| compound | symmetry | case | theory | remark | result |
|---|---|---|---|---|---|
| Zr8Cu | I4/mmm | (100) surface, 18.9 Å film | vdW-DF3-opt1 | - | DOS near EF (about ±0.2 eV) 1.331 states/eV per atom |
| (11-20) In2Mg7 surface | P-31m | 11.0 Å film | GGA-PBEsol | doubtful | DOS near EF (about ±0.2 eV) 0.457 states/eV per atom |
| (110) NbZr3HfN5 surface | I4mm | 6.8 Å film | HSE | doubtful: the cells may differ in a second way, such as a distortion that only some of them made, so their differences needn't come from the stated change | DOS near EF (about ±0.2 eV) 0.213 states/eV per atom |
| (111) terbium hexaboride surface | Pm-3m | 7.1 Å film | HSE | doubtful: the cells may be in different spin or electronic states, so their differences needn't come from the stated change | DOS near EF (about ±0.2 eV) 0.065 states/eV per atom; spin polarization near EF -5.14 %; largest atomic spin magnetic moment 6.020 μB |
| CuNpPO | P4/nmm | - | PBEsol+U+D3(BJ) | - | DOS near EF (about ±0.2 eV) 0.752 states/eV per atom; spin polarization near EF 76.56 %; largest atomic spin magnetic moment 2.954 μB |
| Y5Ag | P4/mmm | (110) surface, 10.0 Å film | r2SCAN+D3(BJ)+SOC | - | DOS near EF (about ±0.2 eV) 1.674 states/eV per atom |
| (110) AlRhRuTi surface | F-43m | 10.6 Å film | HSE | - | DOS near EF (about ±0.2 eV) 0.279 states/eV per atom |
| (100) In4Co2Sc5 surface | Pbam | 7.5 Å film | HSE | - | DOS near EF (about ±0.2 eV) 0.520 states/eV per atom |